Simulation summary

Crystal & Symmetry & Case & Method & Remark & Result \\
\hline
hexagonal Ag4CuAl5 & P-6m2, no. 187 & - & PBEsol & - & a-axis lattice constant 2.901 Å; unit-cell parameter c 21.52 Å; crystallographic density Dx 6.666 g/cc; average distance from each atom to its closest neighbor 2.706 Å; smallest first-neighbour distance of copper 2.555 Å; longest Cu–neighbour distance in the first coordination sphere 2.555 Å \\
Si2AsP & - & sheet, -1% biaxial strain in its plane & AM05 & - & IP 5.41 eV \\
cubic Li2PdIn & F-43m, no. 216 & - & PET-OMat-S (machine-learned potential) & - & volume per atom 16.4 Å³ per atom \\
trigonal ordered Hg0.25Zn0.75S0.75Se0.25 & P3m1, no. 156 & - & HSE06 & - & calculated minimum direct energy gap 1.794 eV \\
trigonal Ge2SbInTe5 & P3m1, no. 156 & - & PBE & doubtful: it includes the strain energy of another functional's geometry & ΔEf -0.14 eV/atom \\
zinc-blende silicon carbide & - & - & PBEsol & - & total energy with respect to the R3m structure 0.41 meV/atom \\
trigonal In5GaN6 & P3m1, no. 156 & - & r2SCAN+rVV10 & - & calculated E_gap 0.15 eV \\
monoclinic Mg3GeO4 & Cm, no. 8 & - & LDA & - & ΔEf -2.32 eV/atom \\
tetragonal CsPbBr2Cl & P4/mmm, no. 123 & (100) in-plane biaxial strain of -1.6% & SevenNet-0+D3(BJ) (machine-learned potential) & - & volume per atom 39.0 Å³ per atom \\
rhombohedral ordered CdSn0.5Ge0.5O3 & R3, no. 146 & (0001) in-plane biaxial strain of +0.5% & PBE & - & directionally averaged hole effective mass (harmonic mean) 2.135 m_e; elastic strain energy 0.536 meV/atom; average in-plane stress (tensile positive) 1.648 GPa \\
MgGeN2 & R3m & +2% biaxial strain in the (0001) plane, other dimensions held & LDA & - & elastic strain energy 10.34 meV/atom; average in-plane stress (tensile positive) 6.746 GPa \\
HfZr2TiO8 & I-4 & +1% uniaxial strain along [001] & PBE & - & directionally averaged hole effective mass (harmonic mean) 1.589 m_e \\